Computed values

Crystal, Case, Functional, Remark, Result
a-Al2O3 with a surface OH coverage of 7.2 per nm², "reaction C3H4F3S* + H* → CF3C2H4SH at a full inhibitor layer of CF3C2H4SH (bound by CF3C2H4SH + OH* → C3H4SF3* + H2O; 2.7 per nm²), simulation cell cross-section 1.11 nm²", optB88-vdW//r2SCAN+rVV10, r2SCAN+rVV10 missed its lab check on layers' densities and losses; one patch of a glass that a learned potential made; the slab has a lower form, "E_a 0.20 eV; reaction energy ΔE, products in the adsorbed state 0.16 eV; energy change of reaction, with the gaseous product released from the surface 1.33 eV; gaseous product desorption energy 1.17 eV"
BH2Cl* → BH2* + Cl* on Ni(111), -, rev-vdW-DF2, this method missed its lab check, activation barrier relative to the adsorbed reactant 0.26 eV; E_TS relative to the gas-phase reactant -1.63 eV
a-HfO2 with a surface OH coverage of 6.7 per nm², "reaction O-H* + HfCp(NMe2)3 → O-Hf(C5H5)(NMe2)2* + HNMe2 (HfCp(NMe2)3 = (cyclopentadienyl)tris(dimethylamido)hafnium) at a full inhibitor layer of bis(dimethylamino)dimethylsilane (bound by SiMe2(NMe2)2 + H* → SiC4H12N* + C2H7N; 1.7 per nm²), less one molecule per cell,, simulation cell cross-section 1.19 nm²", ωB97M-V//r2SCAN+rVV10, not checked against measurements; one patch of a glass that a learned potential made, "ΔE, separated reactants → adsorbed products -1.76 eV; reaction energy between isolated reactants and isolated products -1.32 eV"
the reaction MoOF4* + Si(CH3)3* → MoOF3* + SiF(CH3)3* on Mo(110), -, optB88-vdW//rev-vdW-DF2, this method puts whole depositions too far uphill, reaction energy with each species adsorbed separately -0.20 eV